First-principles data

methylated amorphous SiO2 (a model of SiOCH), with 2.8 Si-CH3 and 1.4 OH per nm², reaction O-[C3H9Si]* + Ru(EtCp)(dmpd) → O-Ru(EtCp)* + [C3H9Si]dmpd (Ru(EtCp)(dmpd) = (2,4-dimethylpentadienyl)(ethylcyclopentadienyl)ruthenium) at a full inhibitor layer of (dimethylamino)trimethylsilane (bound by SiMe3(NMe2) + H* → SiC3H9* + C2H7N; 0.7 per nm²), 1.45 nm² cell, gas at 10 Pa by transition-state theory on ωB97M-V//r²SCAN+rVV10 (remark: not checked against measurements; one patch of a glass that a learned potential made; the slab may have a lower form; with estimated vibrations) -> lg(k/s⁻¹) for the reaction starting from the adsorbed state, 250 °C -17.7
bare Ru(0001), reaction [C2H3O2]* + Ru(EtCp)(NC4H4) → EtCp* + [C2H3O2]Ru(NC4H4)* (Ru(EtCp)(NC4H4) = (ethylcyclopentadienyl)(pyrrolyl)ruthenium) at a full inhibitor layer of acetic acid (bound by AcOH → C2H3O2* + ½ H2; 7.6 per nm²), 1.57 nm² cell, gas at 10 Pa by transition-state theory on rev-vdW-DF2//r²SCAN+rVV10 (remark: not checked against measurements; from a constrained structure, not a true saddle; with estimated vibrations) -> lg(k/s⁻¹) for the reaction starting from the adsorbed state, 250 °C -64.0
bare tungsten(110), reaction Ru(tmm)(CO)3 → Ru(tmm)(CO)3* (between the inhibitors; Ru(tmm)(CO)3 = tricarbonyl(trimethylenemethane)ruthenium) at a full inhibitor layer of (dimethylamino)trimethylsilane (bound by SiMe3(NMe2) → SiC5H14N* + ½ H2; 2.0 per nm²), 1.48 nm² cell, gas at 10 Pa by transition-state theory on optB88-vdW//r²SCAN+rVV10 (remark: not checked against measurements; from a constrained structure, not a true saddle; the top may be a constrained point on the way into the layer; with estimated vibrations) -> lg(k/s⁻¹) for the reaction starting from the adsorbed state, 250 °C -5.0
amorphous HfO₂ substrate with 6.7 OH sites per square nanometer bearing the surface-bound MoOCl₃ and Cl fragments of a dissociated MoOCl₄ molecule, reaction MoOCl3* + H2 → MoHCl3(OH)* (with further changes of bonds), 1.19 nm² cell, gas at 10 Pa by transition-state theory on rev-vdW-DF2//r²SCAN+rVV10 (remark: not checked against measurements; one patch of a glass that a learned potential made; other bonds change too; the precursor's own reaction is doubtful; the reference surface relaxed to a lower form; with estimated vibrations) -> lg(k/s⁻¹) for the reaction starting from the adsorbed state, 250 °C -7.7
amorphous Si3N4 with 4.3 NH2 and 4.3 NH per nm², reaction [C5H7O2]* + HfCl4 → Cl* + [C5H7O2]HfCl3 at a full inhibitor layer of acetylacetone (enol) (bound by Hacac + NH2* → C5H7O2* + NH3; 3.4 per nm²), less one molecule per cell,, 1.16 nm² cell, gas at 10 Pa by transition-state theory on rev-vdW-DF2//r²SCAN+rVV10 (remark: not checked against measurements; an unconfirmed saddle; its edge-sharing tetrahedra may be unusually reactive; one patch of a glass that a learned potential made; the slab has a lower form; with estimated vibrations) -> lg(k/s⁻¹) for the reaction starting from the adsorbed state, 250 °C -6.4
dimerized (100) face of Si₀.₅Ge₀.₅ (2×1 reconstruction, every dimer atom singly H-terminated), reaction Ge-H* + Ge2H6 → Ge-GeH3* + GeH4, 1.22 nm² cell, gas at 10 Pa by transition-state theory on HSE06-D3(BJ)//r²SCAN+rVV10 (remark: r2SCAN+rVV10 missed its lab check on sticking probabilities; one random arrangement of the alloy; with estimated vibrations) -> lg(k/s⁻¹) for the reaction starting from the adsorbed state, 250 °C -9.5
bare TiN(100), reaction [C4H10O3P]* + Mo(PhEt)2 → [C4H10O3P]Mo(PhEt)* + PhEt (Mo(PhEt)2 = bis(ethylbenzene)molybdenum) at a full inhibitor layer of butylphosphonic acid (bound by BuPO3H2 → PC4H10O3* + ½ H2; 5.6 per nm²), 1.78 nm² cell, gas at 10 Pa by transition-state theory on optB88-vdW//r²SCAN+rVV10 (remark: not checked against measurements; from a constrained structure, not a true saddle; with estimated vibrations) -> lg(k/s⁻¹) for the reaction starting from the adsorbed state, 250 °C -70.2
bare copper(111), reaction HfCp2Cl2 → Hf(C5H5)2Cl* + Cl* (HfCp2Cl2 = dichlorobis(cyclopentadienyl)hafnium), 0.88 nm² cell, gas at 10 Pa by transition-state theory on optB88-vdW//r²SCAN+rVV10 (remark: r2SCAN+rVV10 missed its lab check on sticking probabilities) -> lg(k/s⁻¹) for the reaction starting from the adsorbed state, 250 °C 6.5
amorphous Al₂O₃ with 7.2 OH/nm², reaction [C6H6N]* + AlMe2(OiPr) → Me* + [C6H6N]AlMe(OiPr) (AlMe2(OiPr) = isopropoxodimethylaluminium) at a full inhibitor layer of aniline (bound by aniline + OH* → C6H6N* + H2O; 4.5 per nm²), 1.11 nm² cell, gas at 10 Pa by transition-state theory on optB88-vdW//r²SCAN+rVV10 (remark: not checked against measurements; a higher saddle may lie on the way; an unconfirmed saddle; one patch of a glass that a learned potential made; the slab has a lower form; with estimated vibrations) -> lg(k/s⁻¹) for the reaction starting from the adsorbed state, 250 °C -20.1
W native oxide, modeled as a-WO₃ with 4.1 OH/nm², reaction O-H* + MoO2(acac)2 → O-MoO(OH)(acac)2* (MoO2(acac)2 = bis(acetylacetonato)dioxomolybdenum), 1.46 nm² cell, gas at 10 Pa by transition-state theory on rev-vdW-DF2//r²SCAN+rVV10 (remark: this method missed its lab check on sticking probabilities; a lower path may exist; one patch of a glass that a learned potential made; with estimated vibrations) -> lg(k/s⁻¹) for the reaction starting from the adsorbed state, 250 °C 3.0
H/Si(100)-(2×1) at one H per dimer atom, reaction Si-H* + Ru(PhEt)(Et-chd) → Si-Ru(Et-chd)(PhEt·H)* (Ru(PhEt)(Et-chd) = (1-ethyl-1,4-cyclohexadiene)(ethylbenzene)ruthenium), 1.18 nm² cell, gas at 10 Pa by transition-state theory on optB88-vdW//r²SCAN+rVV10 (remark: r2SCAN+rVV10 missed its lab check on sticking probabilities; a higher saddle may lie on the way; a lower path may exist; crowded by its periodic images; with estimated vibrations) -> lg(k/s⁻¹) for the reaction starting from the adsorbed state, 250 °C -0.5
OH-covered Cu₂O(100) (5.6 bridging OH per nm²), a model for native Cu oxide, reaction WCl5 → WCl4* + Cl* (with one of the surface's O pulled off it and onto the W, so that the unit has no bond to the surface), 1.43 nm² cell, gas at 10 Pa by transition-state theory on HSE06-D3(BJ)//r²SCAN+rVV10 (remark: r2SCAN+rVV10 missed its lab check on sticking probabilities; a lower path may exist; a lower, reacted state exists; an electron probably moves on adsorption; includes a rearrangement of the surface; its electronic state is in doubt) -> lg(k/s⁻¹) for the reaction starting from the adsorbed state, 250 °C 9.4
bare molybdenum(110), reaction MoCl5 → MoCl5* (between the inhibitors) at a full inhibitor layer of butylamine (bound by BuNH2 → C4H10N* + ½ H2; 5.9 per nm²), 1.54 nm² cell, gas at 10 Pa by transition-state theory on optB88-vdW//r²SCAN+rVV10 (remark: not checked against measurements; each molecule is taken to wait as the bound ion; from a constrained structure, not a true saddle; the adsorbed precursor is ionized, so this holds only at about one per cell; the inhibitors move aside, over an unknown barrier; the top may be a constrained point on the way into the layer; with estimated vibrations) -> lg(k/s⁻¹) for the reaction starting from the adsorbed state, 400 °C -6.6
model native oxide of Mo: a-MoO₃, 4.1 OH nm⁻², reaction O-[C6H11]* + HfCl4 → O-HfCl3* + [C6H11]Cl at a full inhibitor layer of 3-hexyne (bound by hexyne + H* → C6H11*; 2.7 per nm²), less one molecule per cell,, 1.46 nm² cell, gas at 10 Pa by transition-state theory on optB88-vdW//r²SCAN+rVV10 (remark: not checked against measurements; a structure isn't fully relaxed; from a constrained structure, not a true saddle; one patch of a glass that a learned potential made; with estimated vibrations) -> lg(k/s⁻¹) for the reaction starting from the adsorbed state, 250 °C -5.4
hydroxylated (1̄11) surface of monoclinic ZrO₂, with 4.5 bridging OH groups per nm², reaction O-[C5H13O2Si]* + Ru(EtCp)2 → O-Ru(EtCp)* + [C5H13O2Si]EtCp* (Ru(EtCp)2 = bis(ethylcyclopentadienyl)ruthenium) at a full inhibitor layer of trimethoxy(propyl)silane (bound by Si(nPr)(OMe)3 + H* → SiC5H13O2* + CH4O; 2.3 per nm²), less one molecule per cell,, 1.33 nm² cell, gas at 10 Pa by transition-state theory on HSE06-D3(BJ)//r²SCAN+rVV10 (remark: not checked against measurements; with estimated vibrations) -> lg(k/s⁻¹) for the reaction starting from the adsorbed state, 250 °C -26.6